{"compound": "gaseous GaHMeCl", "system": "name: chlorohydrido(methyl)gallium", "method": "r2SCAN-D4//ωB97X-D3(BJ)", "remark": "not checked against measurements", "adiabatic IP [eV]": 9.59, "adiabatic electron affinity (EA_a) [eV]": 0.66, "VDE (anion) [eV]": 1.64}
{"compound": "gaseous SiHClI2", "system": "name: chlorodiiodosilane", "method": "PBE0-D3(BJ)//ωB97X-D3(BJ)", "remark": "not checked against measurements", "adiabatic ionization potential with rearrangement of the cation [eV]": 9.23, "adiabatic electron affinity (EA_a) [eV]": 1.40, "VDE (anion) [eV]": 2.66}
{"compound": "gaseous OsO2F", "system": "name: fluorodioxoosmium", "method": "ωB97M-V//ωB97X-D3(BJ)", "remark": "not checked against measurements", "adiabatic IP [eV]": 10.31, "E(neutral) − E(anion) with both at the neutral equilibrium geometry [eV]": 2.38, "adiabatic electron affinity (EA_a) [eV]": 2.64, "VDE (anion) [eV]": 2.97}
{"compound": "gaseous Si(GeH3)(OMe)2", "system": "name: (germyl)dimethoxosilicon", "method": "ωB97M-V//ωB97X-D3(BJ)", "remark": "not checked against measurements", "adiabatic IP [eV]": 5.85}
{"compound": "gaseous IrS3", "system": "name: iridium trisulfide", "method": "r2SCAN-D4//ωB97X-D3(BJ)", "remark": "not checked against measurements; lacks the spin-orbit correction", "adiabatic ionization potential with rearrangement of the cation [eV]": 9.36}
{"compound": "gaseous Ru(C2Me2)(CO)2", "system": "name: (2-butyne)dicarbonylruthenium", "method": "ωB97M-V//ωB97X-D3(BJ)", "remark": "not checked against measurements", "adiabatic ionization potential with rearrangement of the cation [eV]": 6.93}
{"compound": "gaseous WF5(NEtMe)", "system": "name: (ethylmethylamido)pentafluorotungsten", "method": "PBE0-D3(BJ)//ωB97X-D3(BJ)", "remark": "not checked against measurements; the ion is at best metastable", "adiabatic IP [eV]": 8.95}
{"compound": "gaseous c-C4HF7", "system": "name: heptafluorocyclobutane", "method": "PBE0-D3(BJ)//ωB97X-D3(BJ)", "remark": "not checked against measurements", "adiabatic ionization potential with rearrangement of the cation [eV]": 10.83, "AEA to a markedly elongated anion structure [eV]": 0.39, "VDE (anion optimizes to a highly stretched structure) [eV]": 3.19}
{"compound": "gaseous AlMe2(nBu)", "system": "name: butyldimethylaluminium", "method": "r2SCAN-D4//ωB97X-D3(BJ)", "adiabatic IP [eV]": 7.86}
{"compound": "gaseous SO3", "system": "name: sulfur trioxide", "method": "CCSD(T)//ωB97X-D3(BJ)", "remark": "not checked against measurements", "adiabatic IP [eV]": 12.87, "E(neutral) − E(anion) with both at the neutral equilibrium geometry [eV]": 0.60, "VDE (anion) [eV]": 3.36}
{"compound": "gaseous MoOCl2(AsH3)", "system": "name: (arsine)dichlorooxomolybdenum", "method": "ωB97M-V//ωB97X-D3(BJ)", "remark": "not checked against measurements; a ground state's spin is unsure", "adiabatic IP [eV]": 7.62}
{"compound": "gaseous Pt(CO)3", "system": "name: tricarbonylplatinum", "method": "r2SCAN-D4//ωB97X-D3(BJ)", "adiabatic IP [eV]": 8.72}